compound & space group & system & method & remark & result \\
\hline
cubic perovskite BaNbO$_{3}$ & Pm-3m, No. 221 & - & r2SCAN & - & density of states within about 0.4 eV of the Fermi energy 0.244 states/eV per atom \\
InGaSSe & R3m, No. 160 & freestanding sheet, 2 layers & HSE06@PBE & - & calculated direct band gap 1.952 eV \\
Ge$_{4}$S$_{2}$SeTe & Cm, No. 8 & - & PBEsol & - & formation enthalpy -0.2 eV atom⁻¹ \\
BaGa5 & P6/mmm & - & LDA & doubtful & density of states within about 0.4 eV of the Fermi energy 0.426 states/eV per atom \\
Hf$_{4}$ZrN$_{5}$ & I4/m, No. 87 & neutral N vacancy (next to 4 Hf and 2 Zr), 30-atom cell, from the pure elements & PET-OMAD-S (machine-learned potential) & - & formation energy 3.2 eV \\
MgAl$_{2}$ & P-3m1, No. 164 & neutral Mg vacancy, 27-atom cell, Al-rich & MACE-MPA-0 (machine-learned potential) & - & formation energy 0.7 eV \\
CdAs$_{2}$O$_{6}$ & P-31m, No. 162 & (11-20) slab, 9.8 Å film & PBEsol & - & electron affinity 6.2 eV \\
cubic PdSe$_{2}$ & - & S atom occupying a Se lattice site, 1 in 16 & r2SCAN & - & density of states within about 0.4 eV of the Fermi energy 0.551 states/eV per atom \\
HfTaTe$_{4}$ & P-3m1, No. 164 & neutral Hf vacancy, 24-atom cell & PBE & - & density of states within about 0.4 eV of the Fermi energy 0.622 states/eV per atom \\
TiNb$_{2}$CN$_{2}$ & P-3m1, No. 164 & neutral Ti vacancy, 24-atom cell & PBE & - & density of states within about 0.4 eV of the Fermi energy 0.341 states/eV per atom \\
CoNi$_{2}$PdSi$_{8}$ & Pmm2, No. 25 & - & LDA & - & density of states within about 0.4 eV of the Fermi energy 0.229 states/eV per atom \\
SnGeSiN$_{4}$ & Pm, No. 6 & neutral N vacancy (site 4 of 8), 28-atom cell & PBEsol & - & mean outward displacement of first-shell atoms from the defect site -0.013 Å; maximum change in position of a host atom 0.097 Å \\
SiGe & P2$_{1}$/m, No. 11 & Bi atom occupying a Ge lattice site (next to 3 Ge and 1 Si), under +2% of biaxial strain in the (001) plane ({110} on the underlying cubic axes), 1 in 16 & PET-OMat-S (machine-learned potential) & - & substitution energy 1.2 eV \\
BN & - & neutral B vacancy in a sheet, under +1.6% of biaxial strain in its plane, 32-atom cell, N-rich & PBE & doubtful: it includes the strain energy of another functional's geometry & formation energy 7.3 eV \\
MgS & P6$_{3}$mc, No. 186 & (10-10) slab, 3.4 Å film & PBEsol & - & ionization potential 6.0 eV \\
WMoO$_{6}$ & Pm, No. 6 & freestanding sheet, 2 layers & rVV10 & doubtful & ionization potential 7.8 eV \\